First-principles data

When a Mo atom occupying a Cu lattice site (Mo_Cu) in chalcopyrite CuAlTe₂ (1/8 substitution) is calculated with PBEsol (remark: doubtful: a missing or small moment may come from starting with too little spin, or none), the total magnetic moment per cell is 1.002 Bohr magnetons and the highest spin moment of any atom is 0.500 Bohr magnetons.
We ran N12-SX on the (100) surface of Mg2C3 (C2/m) (18.6 Å film) and found that its calculated smallest valence-to-conduction band gap at the same k-point is 2.019 eV.
When a Cd atom occupying an In lattice site (Cd_In) (site 1 of 2) in In₄GaAlAs₆ (C222) (1/8 substitution) is calculated with r²SCAN, the lattice parameter a is 5.913 angstrom, the b lattice parameter is 18.13 angstrom, the cell parameter along the c axis is 5.915 angstrom, the average bond length at the dopant site (4 nearest neighbors) is 2.626 angstrom and the relative change in volume per atom is -0.221 %.
We ran r2SCAN-L on a Bi atom occupying a Ge lattice site (Bi_Ge) (next to 5 Ge, 2 Ta and 3 W) in Ta₂WGe₆ (C222) (1/24 substitution) and found that its near-Fermi-level density of states (DOS, window half-width ≈ 0.4 eV) is 0.349 states/eV per atom.
When a neutral Rh-on-Al antisite (next to 5 Al, 4 Rh, 4 Ru and 1 Ta) in TaRu2RhAl2 (P4mm) (48-atom cell, from the pure elements) is calculated with PBEsol (remark: doubtful), the energy of formation is 2.2 eV.
We ran HSE06 on a thin (100)-oriented layer of Pd₇Cu₅ (thickness ≈ 7 Å, indexed as {10-10} in the underlying hexagonal cell, Zn substituted for the outermost Cu) and found that its near-Fermi-level density of states (DOS, window half-width ≈ 0.2 eV) is 0.353 states/eV per atom.
We ran WC on Te substituting for Al in chalcopyrite AgAlS2 (I-42d) (1 in 10) (remark: doubtful: it includes the strain energy of another functional's geometry) and found that its substitution energy is 4.6 eV.
When neutral interstitial K (Kᵢ) in KAgZrF₆ (P312) (27-atom host supercell) is calculated with optB86b-vdW (remark: doubtful: the run may have ended in a false, metastable or unconverged electronic or spin state), the total magnetic moment per cell is 0.001 Bohr magnetons and the highest spin moment of any atom is 0.000 Bohr magnetons.
When BiSb₃Se₂Te₄ (Pm) is calculated with r2SCAN+D3(BJ) (remark: doubtful: the gap is so narrow that the bands may be inverted), the mh* (harmonic average over directions) is 0.114 m₀.
We ran HSE06 on the (11-20) surface of Cs2PbF6 (P-3m1) (12.8 Å film) and found that its calculated energy gap is 5.6 eV.
When the (0 0 1) surface of TiTa₂Nb₆ (C2/m) (15.1-Å-thick slab) is calculated with PBEsol, the work function is 4.0 eV.
We ran MS-PBEl on the (001) surface of AuSb (Pnma) (11.2 Å film) and found that its calculated energy gap is 0.0 eV.